formula & space group & system & method & remark & top zone-centre optical mode [cm^-1] \\
\hline
Si4GeSn3 & Pmm2 & -0.8% biaxial strain in the (010) plane & PBEsol & without LO-TO splitting & 428 \\
Re2STe3 & P-3m1 & - & r2SCAN+rVV10 & without LO-TO splitting & 355 \\